DFT results

- AlScSi in Cmcm, No. 63: DFT (r2SCAN) volume 17.2 Å³/atom
- Ba2IrCu in R3m, at 2 GPa: DFT (r2SCAN) volume 32.5 Å³/atom
- CdPtY2 in Fm-3m, No. 225: PET-OMAD-S (machine-learned potential) volume 22.2 Å³/atom
- C2N2NiSSe in Cm, No. 8: rVV10 volume 16.8 Å³/atom
- CaRuZn in Imma, No. 74: DFT (LDA) volume 17.0 Å³/atom
- AlBiCdS in R3m, No. 160: PET-OMAD-S (machine-learned potential) volume 28.1 Å³/atom
- AuLuOSe in Cmme, No. 67: DFT (r2SCAN) volume 18.2 Å³/atom
- F6FeLa in Fm-3m, No. 225, biaxially strained by +1.6% in the (110) plane: CAM-B3LYP volume 19.8 Å³/atom